fcc Ir(111)/Ir(111) interface with 12.1 × 10¹⁴ Cl atoms/cm² between the two sides, order bottom → top, close-packed rows parallel, leads in twin relation / PBEsol with spin–orbit coupling + Landauer transport (remark: the same calculation in r2SCAN missed its lab check on sharp joins of pure metals; an idealized interface; tunneling, so only an order of magnitude) / area-normalized resistance: 72.7 fΩ m² / average reflection probability R: 99.2 % / areal Landauer conductance: 0.01366 ×10¹⁵ S/m²
Σ31 (7-32)[11-2] symmetric tilt grain boundary in bcc W / PBEsol with spin–orbit coupling + Landauer transport (remark: the same calculation in r2SCAN missed its lab check) / area-normalized resistance: 1.58 fΩ m² / average reflection probability R: 55.6 % / areal Landauer conductance: 0.3525 ×10¹⁵ S/m²